Computed values

WMoSe4 (P-6m2), -1.2% biaxial strain in the (0001) plane
functional: GFN1-xTB (tight binding)
remark: doubtful: it relaxed to a cell whose proportions differ from the given one's by over 8%
strain energy: 3.134 meV atom⁻¹
average of the two in-plane principal stresses (tension taken as positive): -2.190 GPa

Ta₂Mn₂O₇ (Fd3̄m), ε_biax = -0.8% in the (001) plane
functional: SevenNet-l3i5 (machine-learned potential)
remark: not the ground state
strain energy: 1.538 meV atom⁻¹
average of the two in-plane principal stresses (tension taken as positive): -2.457 GPa

AlGaIn₂Se₆ (R3), under uniaxial strain of +2% in the [0001] direction
functional: PBE
strain energy: 2.343 meV atom⁻¹
uniaxial stress (+ tensile, − compressive): 1.598 GPa

beta-cristobalite silica (Fd3̄m), ε_biax = +0.5% in the (111) plane
functional: non-SCC DFTB (tight binding)
strain energy: 0.745 meV atom⁻¹
average of the two in-plane principal stresses (tension taken as positive): 1.470 GPa

indium nitride (F4̄3m), -3% (001) biaxial strain, out-of-plane dimension fixed
functional: GFN1-xTB (tight binding)
strain energy: 17.94 meV atom⁻¹
average of the two in-plane principal stresses (tension taken as positive): -5.895 GPa

Cu₅Ni₂ (C2/m), ε_biax = -1% in the (001) plane
functional: EAM (force field)
strain energy: 1.480 meV atom⁻¹
average of the two in-plane principal stresses (tension taken as positive): -2.078 GPa

CdMg (P3m1), +4.5% (0001) biaxial strain, out-of-plane dimension fixed
functional: CHGNet 0.3.0 (machine-learned potential)
strain energy: 18.29 meV atom⁻¹
average of the two in-plane principal stresses (tension taken as positive): 2.506 GPa

wurtzite GaN (P63mc), +3% biaxial strain in the (0001) plane
functional: PBE
strain energy: 24.27 meV atom⁻¹
average of the two in-plane principal stresses (tension taken as positive): 10.55 GPa

Sn₃Zn₂HgP₆ (P4̄m2), ε_biax = -2% in the (110) plane
functional: PBE
strain energy: 5.804 meV atom⁻¹
average of the two in-plane principal stresses (tension taken as positive): -1.955 GPa

Al₄NiTi (Amm2), +1.5% shear, axes [100] and [001]
functional: PET-OMat-S (machine-learned potential)
strain energy: 0.936 meV atom⁻¹
shear stress σs: 1.330 GPa

Pt₃S₂Se₄ (P3̄m1), under uniaxial strain of +1.5% in the [112̄0] direction
functional: PBE+D3(BJ)
strain energy: 1.916 meV atom⁻¹
uniaxial stress (+ tensile, − compressive): 2.153 GPa

Ge₃Si (P3m1), uniaxially strained by +2.4% along [11̄00], zero transverse strain
functional: PBE
strain energy: 5.483 meV atom⁻¹
uniaxial stress (+ tensile, − compressive): 3.191 GPa